Calculated properties

1. threefold-coordinated C atom with one dangling bond and three Si neighbours, near the interface between Al2O3 and 4H-SiC(0001), 0.9 Å into the 4H-SiC from interface 2, the C face, (000-1), of 4H-SiC against Al2O3, total charge +1, reaction: among the atoms of C-H + H in a bond of the channel, a step that breaks C-Si, C-H and Al-H and forms C-H and C-Al: r2SCAN + transition-state theory with a kT/h prefactor (remark: one path at one site in one model; a more direct path may be much lower; the products have a lower arrangement; the same calculation in HSE06 missed its lab check) log10 k_−1 (k_−1 in s⁻¹, reverse step, ZPE-corrected) at 125 °C 7.9, log10 k_−1 (k_−1 in s⁻¹, reverse step, ZPE-corrected) at 400 °C 10.2
2. free pair of neutral nitrogen and xenon atoms, lowest electronic state found, relative to the separated-atom limit: scalar-relativistic Hartree-Fock (remark: not checked against measurements) pair interaction energy at an interatomic distance of 1.1 Å 50.51 eV, pair interaction energy at an interatomic distance of 1.2 Å 32.57 eV, pair interaction energy at an interatomic distance of 1.3 Å 21.36 eV, pair interaction energy at an interatomic distance of 1.4 Å 14.45 eV, pair interaction energy at an interatomic distance of 1.5 Å 10.22 eV, pair interaction energy at an interatomic distance of 1.6 Å 7.679 eV
3. a-In–Ga–Zn–O with cation ratio In:Ga:Zn = 1:4:1, O atom (bonded to 2 Ga and 1 Zn; 3.03 Å from the defect) at interstitial H (charge +1; as a hydroxyl; nearest metals Ga at 2.4 Å, Ga at 2.6 Å, In at 2.6 Å, Ga at 2.8 Å and Ga at 2.9 Å): DFT (r2SCAN) (remark: such values missed their lab check; a learned potential made the glass; includes a lasting rearrangement of the glass; the sign means little, as η is near 1) electric quadrupole coupling constant C_Q of the O-17 nucleus 4.38 MHz, quadrupolar asymmetry 0.93
4. W(110) with 5.3 Cl per nm² on its terrace, etch step *WCl3 + *Cl → WCl4(g) (the W is an adatom, and takes Cl from the terrace), 1.13 nm² cell: r2SCAN+rVV10 zero-point energy (ZPE) contribution to the barrier height, relative to the path's starting point -0.01 eV
5. gas-phase ion-pair formation e⁻ + HfCl3(OMe) → HfCl2(OMe)⁺ + Cl⁻ + e⁻: CCSD(T)//ωB97X-D3(BJ) (remark: not checked against measurements) thermochemical threshold at 0 K 8.88 eV
6. wurtzite GaN doped with 33.3% La on the cation sites, uniform switching path through layered-hexagonal, (0001) film, ε_biax = +1%, one quasirandom Ga32La16N48 cell: r2SCAN+rVV10 (remark: not checked against measurements) barrier height for polarization switching 301.5 meV per formula unit, energy offset of the reversed-polarization state from the starting state, without dopant migration 4.5 meV per formula unit, P_s = ΔP/2 along the c axis 106.4 μC cm⁻²
7. amorphous hydrogenated silicon carbonitride (a-SiCN:H) containing 39 at.% hydrogen (Si36N22C28H54 model), reaction Si-C + HF → Si-F + H-C of one molecule with one Si-C bond, for one 1.87 Å bond chosen for a low-energy transition state, attacked Si bonded to 4 C, leaving C bonded to 1 H and 3 Si at 85°, 104° and 123° to that bond: r2SCAN on r2SCAN+rVV10 geometries (remark: the same calculation in r2SCAN+rVV10 missed its lab check on reaction energies; the glass is a bond-switching model) energy of the product minus that of the free molecule plus the empty glass -1.48 eV
8. free pair of neutral krypton and cesium atoms, lowest state identified, spin-unrestricted SCF: scalar-relativistic r2SCAN expectation value of S² at a separation of 3.5 Å 0.75, expectation value of S² at a separation of 3.75 Å 0.75
9. initially bare α-Al2O3(0001), after replacing 5.1 O per nm² by 2 Cl each, reaction O(surface) + 2 HCl(g) → 2 Cl(surface) + H2O(g), 1.37 nm² cell: rev-vdW-DF2//r2SCAN+rVV10 (remark: not checked against measurements; a rebuilt layer, which a real surface needn't reach) integral reaction energy at this coverage, averaged from zero coverage -0.85 eV, ΔE_r averaged over the coverage interval starting at 2.9 nm⁻² and ending at this coverage -0.05 eV
10. hydrogen-terminated Ge(001)-2×1 surface, in-plane strain +1.5% (positive = tensile), reaction H* + H* → H2(g) (recombinative desorption; both atoms leave one Ge atom) with both atoms from the first of two neighbouring top atoms that aren't dimerised (GeH-H and GeH-H), lateral cell area of 2.64 nm²: r2SCAN+rVV10 (remark: this method missed its lab check on barriers) ΔE‡ 1.66 eV, reverse barrier from the adsorbed products 0.66 eV
11. the second transition state in the aqueous oxidation of the Si-Ge bond of SiF3-GeH3 (a cluster model of SiGe) by peracetic acid, 3 further explicit waters, etchant at 1 mol/L, multistep oxidation; at this point: Ge-O forms, Si-Ge breaks, O-O breaks and H transfer: ωB97M-V/SMD//B3LYP-D4 Si–Ge(leaving group) Wiberg bond index 0.68, intrinsic atomic orbital (IAO) charge on the Si center 1.76 e, IAO partial charge of the leaving germanium atom 0.17 e
12. P_Rh substitutional defect 3.3 Å beneath the Si-terminated MnP-type RhSi(011) surface, unit cell with b < a < c: r2SCAN+rVV10 on rescaled rev-vdW-DF2 geometries (remark: the same calculation in rev-vdW-DF2 missed its lab check on pure metals; a whole plane shifted sideways, so it may depend on the slab's size) reaction energy of P-for-Rh substitution by PH3 gas, with 3/2 H2(g) and solid Rh as by-products 2.94 eV
13. an isolated pair of neutral Ni and Tl atoms, lowest electronic state found, relative to the separate atoms: scalar-relativistic CCSD(T) (remark: not checked against measurements; lacks spin-orbit coupling, which matters here; less sure, as one determinant describes the pair poorly) pair interaction energy at an interatomic distance of 1.5 Å 19.62 eV
14. gas-phase dissociative electron attachment e⁻ + SiCl2(OiPr) → SiCl2⁻ + OiPr: CCSD(T)//ωB97X-D3(BJ) (remark: not checked against measurements) thermochemical threshold at 0 K 2.01 eV
15. cubic rhodium (space group Fm-3m, cubic), (111)[1-10] shear loading, all other σ_ij = 0: DFT (r2SCAN) normal strain ε_n across the shear plane at γ = 17.5% 2.6 %
16. AlN(10-10), with one OH on each top Al and one H on each top N, after adsorbing 6.5 HCl per nm², removal of one surface atom as AlCl3(g), A = 0.93 nm² per surface cell: HSE06//r2SCAN+rVV10 (remark: not checked against measurements; a rebuilt layer, which a real surface needn't reach; an upper bound; the starting surface has a lower form) removal energy of the most easily removed site found, with surface species providing any ligands 4.72 eV